Calculated properties

| compound | symmetry | method | result |
|---|---|---|---|
| Sr2Pd6As5 | I4/mmm | r²SCAN | CIELAB lightness L* 75; redness (a*) 3; b* 11; CIELAB chroma C* 11 |
| La2InSn | Imma | r²SCAN | mean Bader effective charge Q_B of La 1.15 e; mean Bader effective charge Q_B of In -0.95 e; mean Bader effective charge Q_B of Sn -1.35 e |
| Sn2AlAuBa | I4mm, no. 107 | r²SCAN | orbital-resolved DOS at E_F for Ba 5d (eV⁻¹ per Ba atom) 0.26; orbital-resolved DOS at E_F for Au 5d (eV⁻¹ per Au atom) 0.093; orbital-resolved DOS at E_F for Al 3p (eV⁻¹ per Al atom) 0.28; orbital-resolved DOS at E_F for Sn 5s (eV⁻¹ per Sn atom) 0.067; orbital-resolved DOS at E_F for Sn 5p (eV⁻¹ per Sn atom) 0.40 |
| CsTiS2O8 | P-1, no. 2 | r2SCAN+U | valence band effective density of states N_v at 300 K 6.2e+20 cm⁻³; splitting between the top valence band and the next same-spin band 2.30 eV; splitting between the highest spin-up and highest spin-down valence states 2.37 eV |
| Bi2O2Se | C2/c | r2SCAN+rVV10 | C11 63.2 GPa; C12 41.4 GPa; C13 42.4 GPa; C22 94.8 GPa; C23 66.9 GPa; C33 108 GPa |
| Ru2Cr | Cm, no. 8 | r²SCAN | net magnetization 0.00 μ_B/atom |
| PaSr2CsS5 | Immm, no. 71 | r2SCAN+rVV10 | electron DOS mass m_de 10 mₑ; CB effective density of states at 300 K 7.9e+20 cm⁻³; E_CB2 − E_CB1 0.01 eV; m_h* 1.4 mₑ; effective hole mass for density of states calculations 4.6 mₑ; valence band effective density of states N_v at 300 K 2.4e+20 cm⁻³ |
| La2NiAuC | P4/mmm | r²SCAN | modulus of the nickel nuclear quadrupole coupling e²Qq/h 21.5 MHz; highest Ni NQR frequency 10.7 MHz; V_zz at the C nucleus -2.85 ×10²¹ V/m²; η_Q(C) 0.00 |